According to DFT-r2SCAN, a Pd atom occupying a N lattice site in zirconium(III) nitride in Fm-3m, no. 225 (remark: not checked against measurements) has a solution energy (against bulk Pd and N2) of 6.10 eV.
According to optB86b-vdW on r²SCAN geometries, a Mg atom occupying an Ir lattice site in iridium(IV) oxide in P42/mnm, no. 136 (remark: not checked against measurements) has a solution energy (against bulk Mg and bulk Ir) of -4.12 eV.
At the DFT-r2SCAN level, a Ga atom occupying a Si lattice site in titanium carbosilicide in P63/mmc, no. 194 (remark: not checked against measurements) shows a solution energy (against bulk Ga and bulk Si) of -0.03 eV.
According to DFT-r2SCAN, interstitial Mn in Nb2N in P-31m (remark: not checked against measurements; it pushes an atom of N off its site) has a solution energy (against bulk Mn) of 4.82 eV.